gaseous HNO3, name: nitric acid by ωB97X-D3(BJ) → shortest N–O bond distance 1.188 angstrom, r_max(N–O) 1.387 angstrom, d(O-H) 0.971 angstrom
gaseous NO3, name: the neutral radical of the nitrato ligand by ωB97X-D3(BJ) → shortest N–O bond distance 1.189 angstrom, r_max(N–O) 1.249 angstrom